Computed values

PET-OMat-S (machine-learned potential) gives Mn2Ir in C2/m (remark: without LO-TO splitting) a highest optical phonon frequency at Γ of 322 1/cm.

GGA-PBEsol predicts that orthorhombic NiOZr<sub>3</sub> in Cmcm (+1% uniaxial strain along [100]) has a V/N of 16 Å³/atom.

GGA-PBEsol predicts that Li6UO6 in R-3m (+3% uniaxial strain along [1-100], other dimensions held) has a softest optical mode frequency at q = 0 (negative if unstable) of 55.16 1/cm, a relative permittivity ε<sub>r</sub> (electronic contribution, averaged over directions) of 3.194 and a long-wavelength index of refraction (isotropic average) of 1.787.

LAK predicts that rhombohedral Br<sub>6</sub>CdOs in R-3 has a mean density of states in a window of roughly ±0.2 eV centred on E<sub>F</sub> of 0.940 states/eV per atom.

rVV10 predicts that trigonal Sn<sub>4</sub>Te<sub>10</sub>V in P-3m1 (-3% uniaxial strain along [11-20], other dimensions held) has a mean density of states in a window of roughly ±0.4 eV centred on E<sub>F</sub> of 0.752 states/eV per atom, a spin polarization around the Fermi energy of 20.73 %, a maximum local spin moment of 1.902 μB, a strain energy of 5.001 meV per atom and a uniaxial stress (tension positive) of -1.751 GPa.

r²SCAN gives Ti8W in I4/mmm (on the lattice of V8W) a calculated VBM–CBM gap of 0.0 eV.

HSE06 gives hexagonal AlC<sub>2</sub>GeMo<sub>4</sub> in P-6m2 (+2.4% biaxial strain in the (10-10) plane, other dimensions held) a calculated VBM–CBM gap of 0.0 eV.

r²SCAN predicts that LaMn7O12 in Im-3 (at 8 GPa) has a V/N of 10 Å³/atom.

BEEF-vdW gives TaWC2 in Imm2 (on the lattice of TaWN2) a mean density of states in a window of roughly ±0.2 eV centred on E<sub>F</sub> of 0.617 states/eV per atom.

r²SCAN gives orthorhombic ordered Cd<sub>0.5</sub>Zn<sub>0.5</sub>Te in Amm2 a mean density of states in a window of roughly ±0.2 eV centred on E<sub>F</sub> of 0.236 states/eV per atom and a ⟨v<sub>F</sub>⟩ of 5.197 10⁵ m/s.

r2SCAN+D3(BJ) predicts that monoclinic PtSSe in P2/m (P2/m order with 58% unlike pairs) has a total energy with respect to the P2/m configuration with 67% unlike-atom pairs of 1.853 meV per atom.

mBEEF predicts that monoclinic BaPd<sub>2</sub>Te<sub>4</sub> in P2<sub>1</sub>/m has a reciprocal of the direction-averaged inverse hole effective mass of 0.696 m0.

WC gives LiHSe in Cc a median of the energy distribution of optical transitions of 6.690 eV.

r2SCAN+D3(BJ) predicts that Ge3SSe3Te2 in P3m1 has a mean density of states in a window of roughly ±0.2 eV centred on E<sub>F</sub> of 0.418 states/eV per atom.

GW (G₀W₀@PBE) predicts that tetragonal Ba<sub>2</sub>HfO<sub>4</sub> in I4/mmm has a calculated direct gap E<sub>g</sub>,dir of 4.969 eV.

HSE06 predicts that rhombohedral Ba<sub>2</sub>MgN<sub>6</sub>O<sub>6</sub>Si<sub>6</sub> in R-3 has a calculated VBM–CBM gap of 5.7 eV.

SevenNet-l3i5 (machine-learned potential) predicts that cubic Ba<sub>2</sub>MgS<sub>6</sub>U in Fm-3m has a softest optical mode frequency at q = 0 (negative if unstable) of -75.97 1/cm.

GFN1-xTB (tight binding) predicts that wurtzite germanium carbide (-1.5% biaxial strain in the (0001) plane) has a strain energy of 7.072 meV per atom and a mean in-plane stress σ<sub>∥</sub> (positive = tensile) of -6.227 GPa.

MS2 gives NbPt6Ga in P4/mmm a mean density of states in a window of roughly ±0.2 eV centred on E<sub>F</sub> of 0.331 states/eV per atom.

HSE06 predicts that monoclinic Co<sub>4</sub>Sb<sub>3</sub>SnTi<sub>8</sub> in Cm has a calculated VBM–CBM gap of 0.0 eV.

PET-MAD-S 1.6 (machine-learned potential) gives monoclinic ordered Be<sub>2</sub>MgSe<sub>0.5</sub>Te<sub>2.5</sub> in Cm a V/N of 25 Å³/atom.

LDA predicts that MgPb3Se2Te2 in R3m has a reciprocal of the direction-averaged inverse hole effective mass of 0.164 m0.

BEEF-vdW gives Bi3SbSe2Te4 in Pm an E<sub>f</sub> of -0.3 eV per atom.

GGA-PBEsol predicts that monoclinic Ag<sub>2</sub>Ca<sub>2</sub>GaSn<sub>3</sub> in Cm (at 0.5 GPa) has a V/N of 23 Å³/atom.